| compound | space group | functional | magnetic moment [μB per atom] | measured |
|---|---|---|---|---|
| CoNi3 | P63/mmc, hexagonal | DFT (r2SCAN) | 1.0 | CoNi3 (Fm-3m): saturation moment per atom 0.9 μB (extrapolated to 0 K and infinite field, magnetic induction) |
| Cs3RbCo2Br8 | P-3m1 | r2SCAN+U+rVV10 | 0.0 | - |
| As2KNiV | I-4m2, tetragonal | DFT (r2SCAN) | 0.0 | - |
| HfNa2O6Re | I4/m, tetragonal | DFT (r2SCAN) | 0.0 | - |
| Ca3Fe4Ga4 | I-43m, cubic | DFT (r2SCAN) | 0.0 | - |
| F5FeMg | C2/c, monoclinic | r2SCAN+U | 0.0 | - |
| F6Li2MgNi | R3, rhombohedral | r2SCAN+U | 0.2 | - |
| Ce3SbSe2 | P-3m1, trigonal | r2SCAN+rVV10 | 0.6 | - |
| Cu4O12P3 | C2/c, monoclinic | DFT (r2SCAN) | 0.2 | - |
| PdTi3Zn4 | Pmmn, orthorhombic | DFT (r2SCAN) | 0.0 | - |
| AgCu2F9Rb3 | P-3m1, trigonal | DFT (r2SCAN) | 0.0 | - |
| Co3RuSc2 | P63/mmc, hexagonal | DFT (r2SCAN) | 0.7 | - |
| Al2Br8Rh | C2/m, monoclinic | r2SCAN+rVV10 | 0.0 | - |
| Al5Ba4 | P63/mmc, hexagonal | DFT (r2SCAN) | 0.1 | - |
| GaSi2Sr5 | I4/mcm, tetragonal | DFT (r2SCAN) | 0.0 | - |
| NbPdTiZn | P4mm, tetragonal | DFT (r2SCAN) | 0.1 | - |
| Rb2LiYbF6 | Fm-3m | DFT (r2SCAN) | 0.1 | - |
| Cl6KRuZn | P312, trigonal | r2SCAN+rVV10 | 0.1 | - |
| Ba6N6OTc2 | R-3, rhombohedral | DFT (r2SCAN) | 0.1 | - |
| CuO3Pd | Cmc21, orthorhombic | DFT (r2SCAN) | 0.2 | - |
| Br8InNpPb2 | P2/m, monoclinic | r2SCAN+U | 0.3 | - |
| Cl4HgMn | R-3m, rhombohedral | r2SCAN+U+rVV10 | 0.8 | - |
| CaCo2F6 | P-31m, trigonal | r2SCAN+U | 0.7 | - |
| Br6CrKRb2 | P21/c, monoclinic | r2SCAN+U+rVV10 | 0.3 | - |